[rev-vdW-DF2] SiCl3 on the (211) surface of rhodium (remark: this method missed its lab check; some starts fell apart, so it may be short-lived): E_f [HCl(g)/SiH4(g)/H2(g) reference] = -4.56 eV
[HISS] substitutional N at the O site in amorphous InGaZnO4 quenched at 3 K/ps, at an O site originally bonded to Ga at 1.85 Å, Zn at 1.97 Å, Zn at 2.14 Å, In at 2.21 Å, Fermi level at the conduction band minimum, against ½N2 and ½O2 (remark: a learned potential made the glass; not checked against measurements, and a related check on crystals missed; one site in one model; includes a lasting rearrangement of the glass): defect formation energy E^f[X^q] for q = +1 = 6.50 eV
[RPBE//rev-vdW-DF2] Ir(cyclo[C(CHCH3)CHCHCHCH]) adsorbed on Ir(111) (remark: the same calculation in rev-vdW-DF2 missed its lab check): reaction energy of formation from solid iridium, gaseous CH4 and gaseous H2 = 8.58 eV
[rev-vdW-DF2] adsorbed CH3CH(CH3)NC(CH3)N on Al-terminated θ-CuAl2(001) (remark: this method missed its lab check): E_f [CH4(g)/NH3(g)/H2(g) reference] = 2.48 eV
[r2SCAN+rVV10//rev-vdW-DF2] CH3C(O)CC(CH3)O on the (110) surface of molybdenum (remark: the same calculation in rev-vdW-DF2 missed its lab check): E_f [CH4(g)/H2O(g)/H2(g) reference] = 2.89 eV
[RPBE//rev-vdW-DF2] AlH(Me-amd) adsorbed on Co(0001), Me-amd: N,N'-dimethylacetamidinate (remark: the same calculation in rev-vdW-DF2 missed its lab check): formation energy w.r.t. Al(s) + CH4(g) + NH3(g) + H2(g) = 3.39 eV
[optB88-vdW//rev-vdW-DF2] cyclo[CCCH(O)CHCHCH] adsorbed on Ru(10-11) (remark: the same calculation in rev-vdW-DF2 missed its lab check): E_f [H2O(g)/CH4(g)/H2(g) reference] = 5.58 eV
[rev-vdW-DF2] surface species AlH(pentane-2,4-dionato) on aluminum/iridium-terminated IrAl(110), acac: acetylacetonate (remark: this method missed its lab check; a bond is so stretched that an adsorbate may be little more than its pieces): formation energy w.r.t. Al(s) + CH4(g) + H2O(g) + H2(g) = 1.00 eV
[DD-PBE0] a-InGaZnO (In:Ga:Zn = 2:1:1) with one O atom replaced by F, at an O site originally bonded to In at 2.10 Å, In at 2.17 Å, In at 2.19 Å, In at 2.38 Å, Fermi level at the conduction band minimum, against ½F2 and ½O2 (remark: a learned potential made the glass; not checked against measurements; one site in one model): defect formation energy E^f[X^q] for q = +1 = -0.30 eV
[HISS] fluorine interstitial (F_i) in a-In-Ga-Zn-O with In:Ga:Zn = 1:2:1, mean over sites, Fermi level at the conduction band minimum, against ½F2 (remark: a learned potential made the glass; not checked against measurements): defect formation energy E^f[X^q] for q = -1 = -3.85 eV
[HSE06] an O vacancy near the interface of amorphous Al2O3 on amorphous SiO2, 0.5 Å into the amorphous Al2O3 from interface 2, at a site bonded to 3 Al, Fermi level at the VBM of amorphous Al2O3, against O2 molecules (remark: one site in one model; includes a wider rearrangement of the stack; not converged with the cell's size; a lower structure may be missing; not checked against measurements): E^f (q = +2) = -1.06 eV
[r2SCAN+rVV10//rev-vdW-DF2] AlI2 adsorbed on Al/Co-terminated CoAl(110) (remark: the same calculation in rev-vdW-DF2 missed its lab check; a bond is so stretched that an adsorbate may be little more than its pieces; some starts fell apart, so it may be short-lived; the slab's lower magnetic state isn't used): reaction energy of formation from solid aluminum, gaseous HI and gaseous H2 = -4.96 eV